At the HSE12s level, Au4Zn4Ge (space group I4/mmm) (on the lattice of Au4Ag4Ge) shows a calculated band gap of 0.0 eV.

At the GGA-PBEsol level, zinc blende iron mononitride shows a density of states within about 0.2 eV of the Fermi level of 0.676 states/eV per atom, a mean Fermi velocity of 3.601 10⁵ m/s, a shear modulus (Hill average) of 77.71 GPa, a Young's modulus (Hill average) of 214.7 GPa, an elastic constant C11 of 364.0 GPa and an elastic constant C12 of 270.7 GPa.

At the PET-OMat-S (machine-learned potential) level, LuFeSi (space group Cmcm) shows a volume of 16 Å³ per atom.

At the GGA-PBEsol level, Sc4CoAu2Ga (space group R-3m) shows a volume of 18 Å³ per atom.

According to r²SCAN, Ti4RuFe3 (space group I4/mmm) (at 8 GPa) has a volume of 13 Å³ per atom.

According to r2SCAN+rVV10, TiZrVTe6 (space group Cm) has a volume of 28 Å³ per atom.

According to r²SCAN, TaAs2 (tantalum diarsenide) (space group C2/m) (under biaxial strain of +1% in the (001) plane) has an energy relative to the unstrained cell of 3.335 meV/atom and a mean in-plane stress, positive in tension of 2.953 GPa.

According to HSE, MgCdZn2O4 (space group I-42m) has a mean electron mass of 0.26 electron masses.

At the GGA-PBEsol level, InSnCu2 (space group P-6m2) shows a density of states within about 0.4 eV of the Fermi level of 0.337 states/eV per atom.

According to PBE+U, CaV3O6 (space group R3m) has an energy of formation of -2.3 eV per atom.

According to r²SCAN, AlTi4Mo5 (space group P4/mmm) has a volume of 16 Å³ per atom.

According to GGA-PBEsol, PbHOBr (space group P63mc) has a calculated band gap of 2.8 eV.